Simulation summary

r²SCAN+rVV10 run on rearranged F-bearing amorphous SiO₂ surface at an adsorbed HF coverage of 1.4 nm⁻², surface area of 1.45 nm² per cell (remark: a rebuilt layer, which a real surface needn't reach; one patch of a glass that a learned potential made) finished: change in the vacuum level from the unmodified surface, with potentials aligned deep in the slab = -0.06 eV
r²SCAN+rVV10 run on initially clean w-ZnO(101̄0) after exchanging 6.0 O per nm² for 2 Cl each, surface area of 1.34 nm² per cell finished: change in the vacuum level from the unmodified surface, with potentials aligned deep in the slab = 1.32 eV
RPBE//r²SCAN+rVV10 run on Si0.5Ge0.5(100)-(2×1), with one H on each dimer atom, after adsorbing 6.5 O per nm², 1.23 nm² cell (remark: a rebuilt layer, which a real surface needn't reach; one random arrangement of the alloy; r2SCAN+rVV10 missed its lab check on level shifts) finished: change in the vacuum level from the unmodified surface, with potentials aligned deep in the slab = 0.23 eV
r²SCAN+rVV10 run on previously adsorbate-free (1̄11) face of monoclinic-phase ZrO₂ in which 3.0 oxygen atoms per nm² have been exchanged for sulfur, surface area of 1.33 nm² per cell finished: change in the vacuum level from the unmodified surface, with potentials aligned deep in the slab = 0.94 eV
RPBE//r²SCAN+rVV10 run on Si(110) terminated with 1 ML H (one per top Si atom) and loaded with 4.8 HCl/nm², surface area of 1.25 nm² per cell (remark: a rebuilt layer, which a real surface needn't reach; r2SCAN+rVV10 missed its lab check on level shifts) finished: change in the vacuum level from the unmodified surface, with potentials aligned deep in the slab = 0.78 eV
rev-vdW-DF2//r²SCAN+rVV10 run on clean InP(110) surface after uptake of 8.2 Cl atoms/nm², surface area of 1.47 nm² per cell (remark: a rebuilt layer, which a real surface needn't reach; r2SCAN+rVV10 missed its lab check on level shifts) finished: change in the vacuum level from the unmodified surface, with potentials aligned deep in the slab = 1.53 eV
r²SCAN+rVV10 run on F-containing a-Al₂O₃ after O → 2 F exchange at 0.9 O/nm² (rearranged structure), surface area of 1.11 nm² per cell (remark: one patch of a glass that a learned potential made) finished: change in the vacuum level from the unmodified surface, with potentials aligned deep in the slab = -0.02 eV
rev-vdW-DF2//r²SCAN+rVV10 run on initially bare amorphous HfO2, after replacing 10.0 O per nm² by 2 F each, 1.20 nm² cell (remark: a rebuilt layer, which a real surface needn't reach; one patch of a glass that a learned potential made; the slab may be too thin) finished: change in the vacuum level from the unmodified surface, with potentials aligned deep in the slab = 1.71 eV
HSE06//r²SCAN+rVV10 run on single-layer MoS₂ with 8.6 adsorbed O atoms per nm², surface area of 1.40 nm² per cell (remark: a rebuilt layer, which a real surface needn't reach) finished: change in the vacuum level from the unmodified surface, with potentials aligned deep in the slab = 1.31 eV
RPBE//r²SCAN+rVV10 run on 4H-SiC(0001), with one H on each top Si atom, after adsorbing 6.1 H per nm², surface area of 0.98 nm² per cell (remark: a rebuilt layer, which a real surface needn't reach; on the hexagonally stacked one of this polytype's two terraces; r2SCAN+rVV10 missed its lab check on level shifts) finished: change in the vacuum level from the unmodified surface, with potentials aligned deep in the slab = -0.25 eV
r²SCAN+rVV10 run on (010) surface of β-Ga₂O₃, hydroxylated with 5.8 terminal and 5.8 bridging OH groups per nm², following adsorption of 0.7 HCl per nm², surface area of 1.37 nm² per cell finished: change in the vacuum level from the unmodified surface, with potentials aligned deep in the slab = 0.28 eV
r²SCAN+rVV10 run on AlN(10-10), with one F on each top Al and one H on each top N, after replacing 1.1 N per nm² by 3 F each, 0.93 nm² cell (remark: a rebuilt layer, which a real surface needn't reach) finished: change in the vacuum level from the unmodified surface, with potentials aligned deep in the slab = 0.35 eV
HSE06//r²SCAN+rVV10 run on HF/anatase-TiO₂(101) (coverage 2.6 nm⁻², clean starting surface), surface area of 1.16 nm² per cell finished: change in the vacuum level from the unmodified surface, with potentials aligned deep in the slab = 0.13 eV
HSE06//r²SCAN+rVV10 run on initially bare diamond(100), with symmetric dimers (2×1), after adsorbing 11.9 F per nm², 1.01 nm² cell (remark: r2SCAN+rVV10 missed its lab check on level shifts; r2SCAN+rVV10's magnetism here may be an artefact) finished: change in the vacuum level from the unmodified surface, with potentials aligned deep in the slab = 1.43 eV
RPBE//r²SCAN+rVV10 run on HF-adsorbed bixbyite In₂O₃(111) (5.1 HF/nm², initially bare), surface area of 1.78 nm² per cell (remark: a rebuilt layer, which a real surface needn't reach) finished: change in the vacuum level from the unmodified surface, with potentials aligned deep in the slab = 0.14 eV
rev-vdW-DF2//r²SCAN+rVV10 run on β-Si₃N₄(0001) (6.0 OH/nm², 6.0 NH/nm²) after F substitution of 6.0 OH/nm², surface area of 1.50 nm² per cell (remark: the starting surface has a lower form) finished: change in the vacuum level from the unmodified surface, with potentials aligned deep in the slab = -0.34 eV